Computed values

- tetragonal yttrium disilicide (101)/hexagonal gallium nitride (112̄0) interface: r2SCAN+rVV10 (remark: this method failed a lab check: work of separation) interfacial work of separation 2.07 J/m²